Calculated properties

[r²SCAN] ordered GaSe₀.₅S₀.₅, neutral V(Se) defect in a sheet, 36-site supercell, all Δμ = 0 relative to the elemental phases: formation enthalpy = 2.76 eV
[GGA-PBEsol] orthorhombic ZnHgCdTe₃ (Imm2), (010) slab, film thickness 4.5 Å: CBM depth below vacuum = 3.56 eV